First-principles data

We ran rev-vdW-DF2 on Ru(C2H5)Cp(CO)2 adsorbed on Ru(10-15) precovered with 11.8 H per nm² (1.69 nm² cell) and found that its net Bader charge of the adsorbate is -0.46 e, its work-function difference between the surface with and without the adsorbate is -0.85 eV and its highest adsorbate normal-mode frequency (harmonic approximation) is 3156 cm-1.